First-principles data

Bi23MoAs8Se24 (Cm); r2SCAN+rVV10 (remark: the magnetic order is undecided); magnetic moment 0.1 μB/atom